| crystal | space group | functional | modulus of rigidity [GPa] | elastic modulus (E) [GPa] |
|---|---|---|---|---|
| orthorhombic SmCrO$_{3}$ | - | r2SCAN | 101 | 260 |
| Ti$_{8}$Si | #12 | r2SCAN | 36 | 97 |
| KV$_{4}$O$_{9}$ | #7 | r²SCAN+U | 26 | 62 |
| TiW3 | Fm-3m | r2SCAN | 89 | 241 |